Simulation summary

At the PBE level, bcc elemental lithium shows a unit-cell parameter a of 3.439 angstrom. Measurements on it find a = 3.49 Å (bcc).
At the MACE-MPA-0 (machine-learned potential) level, Pt_Au in LaAuAl₃ intermetallic (I4mm) (1 in 5) shows a ΔE_sub of -1.08 eV.
According to PBE, the gallium yttrium oxide GaYO₃ (R3̄c) has a mass per unit volume of 6.038 g cm⁻³, a nearest-neighbor distance averaged over all atoms of 2.039 angstrom, a unit-cell parameter a of 5.492 angstrom, a unit-cell parameter c of 13.05 angstrom and an average distance between Y and its 3 nearest neighbours of 2.217 angstrom.
At the PBE level, the orthorhombic tungsten diphosphide (010) surface (16.8 Å film) shows an E_surf of 1.41 J m⁻².
According to PBE, a neutral Zn-on-P antisite in Pt5ZnP (P4/mmm) (28-atom cell) has a mean outward relaxation of the nearest neighbours around the defect of 0.068 angstrom and a largest host-atom relaxation distance of 0.071 angstrom.
According to PBEsol, neutral V_Ti (next to 3 C) in C1 In2 N1 Ti4 (P3̄m1) (32-atom cell) has a density of states within about 0.4 eV of the Fermi energy of 0.540 states/eV per atom.
At the r2SCAN+D4 level, the CuPt-type InGaAs₂ (112̄0) surface (10.4 Å film) shows an E_vac − E_CBM of 4.02 eV.
According to RPBE, the tantalum niobium nitride Ta₄Nb₂N₃ (Cm) has a density of states within about 0.4 eV of the Fermi energy of 0.379 states/eV per atom.
According to PBE+D3, a sheet of monoclinic InSe (C2/m) (2 layers) has an ionization potential of 5.45 eV.
At the PBE0@PBE level, the (11-20) surface of alpha-GeTe (R3m) (10.4 Å film) shows a theoretical Eg^dir of 1.478 eV.
According to HSE06@PBE, the 4H-zinc monosulfide (112̄0) surface (7.6 Å film) has an ionization potential of 6.99 eV. In the lab, ZnS (phase not stated) shows an ionisation energy of 7.5 eV.
According to LDA, Al1 B1 Ga1 In1 P4 (Cm) (remark: doubtful: it includes the strain energy of another functional's geometry) has a formation energy per atom of -0.22 eV per atom.
At the PBE level, a nanosheet of zirconium tin selenide ZrSnSe₄ shows a WF of 5.94 eV.
At the r2SCAN+SOC level, the hafnium zirconium titanium nitride HfZr₄TiN₆ (Cm) shows a density of states within about 0.4 eV of the Fermi energy of 0.282 states/eV per atom.
According to r2SCAN, Cd1 Cl2 Hg1 P2 Zn2 (Pmm2) has a theoretical E_gap of 1.72 eV.
According to PBEsol, the Cd2 S1 Se1 (112̄0) surface (R3m) (4.3 Å film) (remark: doubtful: it includes the strain energy of another functional's geometry) has an E_surf of 0.31 J m⁻².